DFT results

Crystal & Symmetry & Case & Functional & Remark & Result \\
\hline
Cu2HgSiSe2S2 & Fmm2 & Se vacancy & DD-RSH-CAM & - & (0/+2) CTL above the VBM 0.45 eV; (0/+2) CTL below the CBM 1.26 eV; (-1/0) CTL above the VBM 1.50 eV; (-1/0) CTL below the CBM 0.21 eV \\
InGaAs2 & - & Pd migration by the interstitial mechanism, ordered zinc-blende, charge 0 & DFT-r2SCAN & - & migration energy barrier E$_m$ within the (0 0 1) plane 0.20 eV \\
Mg$_3$O$_4$V & No. 13 & (10-1) surface plane, Mg3O4V termination above Mg3O4V, from the bulk band edges & DFT-HSE06 & - & E$_{vac}$ − E$_{CBM}$ -0.42 eV \\
NH4BPO4F & P213 & (110) surface, ending in 2 H (out of 3 H) over half a plane of N2O2, H, H (out of 3 H) and H, from the bulk band edges & DFT-r2SCAN & - & VBM depth below vacuum 7.55 eV \\
Al$_{0.883}$Ga$_{0.117}$N & No. 186 & randomly mixed alloy & DFT-HSE06 & - & bandgap calculated with spin–orbit coupling (SOC) 5.25 eV; calculated band gap bowing parameter 0.64 eV \\
SnNb2O6 & C2/c & In on Sn's site & r²SCAN with HSE06 band edges & - & zero-phonon line for hole capture in charge state -1 1.34 eV; lattice relaxation energy for hole capture by the -1 charge state 0.70 eV; mean phonon energy ħω for hole capture at q = -1 44 meV; lower limit on the Huang–Rhys factor for hole capture by a center of charge -1 16.0; crossing-point barrier for nonradiative multiphonon hole capture by the center in charge state -1 0.14 eV; photoluminescence peak energy for radiative recombination of a valence-band hole with the defect in charge state -1 0.64 eV \\
diamond cubic Si & Fd-3m & As on Si's site next to interstitial Si & DFT-r2SCAN & As_Si–Si_i(0) has rearranged away from the named sites & E$_b$ (energy released on pairing) for As$_{Si}^{+1}$ + Si$_{i}^{-1}$ -> (As$_{Si}$-Si$_{i}$)$^{0}$ 0.90 eV \\
As$_2$Ba$_3$Cr$_2$O$_5$Sc$_2$ & No. 139 & point defect V$_{Sc}^{0}$, Sc-rich & DFT-r2SCAN & - & formation energy 8.13 eV \\